DFT results

Q: What does WC give for Zr2TaMn3 (No. 123) (remark: doubtful)?
A: The net magnetic moment is 0.1 μB per atom.

Q: What does PBEsol+U give for VTe (vanadium monotelluride) (No. 63)?
A: The net magnetic moment is 0.0 μB per atom.

Q: What does DFT (r2SCAN) give for Rh3VAs4 (Pm)?
A: The net magnetic moment is 0.2 μB per atom.

Task: estimate the OFR2 result for Fe6N (P-31m).
Answer: net magnetic moment 1.8 μB per atom

Q: What does HSEsol give for Cs2MoI3Br3 (No. 164) (under biaxial strain of +2% in the (0001) plane)?
A: The net magnetic moment is 0.2 μB per atom.

Task: estimate the DFT (LDA) result for AgNiI4 (No. 5).
Answer: net magnetic moment 0.0 μB per atom

Q: What does hybrid DFT (HSE06) give for Ni2Cu3 (No. 71) (under biaxial strain of +1% in the (100) plane)?
A: The net magnetic moment is 0.3 μB per atom.

Task: estimate the hybrid DFT (HSE06) result for CoIrAg14 (Cmmm).
Answer: net magnetic moment 0.1 μB per atom